| Crystal | Space group | Case | Theory | Cell volume per atom [Å^3/atom] |
|---|---|---|---|---|
| D022 vanadium trialuminide | - | +0.8% uniaxial strain along [100] | MACE-MPA-0 (machine-learned potential) | 14 |
| Cd2Si2PSbAs2 | C2 | +1% uniaxial strain along [010] | hybrid DFT (HSE06) | 25 |
| Ga4HgZnAg2Y2 | C222, no. 21 | - | DFT-PBEsol | 19 |
| ordered AlP0.5Sb0.5 | R3m, no. 160 | - | HISS+SOC | 24 |
| MgHg6Te7 | R3m | - | PET-MAD-S 1.6+D3(BJ) (machine-learned potential) | 35 |
| ZnCdGeSe4 | I-4, no. 82 | -2.4% uniaxial strain along [100] | PET-MAD-S 1.6+D3(BJ) (machine-learned potential) | 25 |
| Be3MgCd2Se6 | C2 | - | DFT (r2SCAN) | 22 |
| CdC2N2Se2 | C2/c | - | DFT (r2SCAN) | 21 |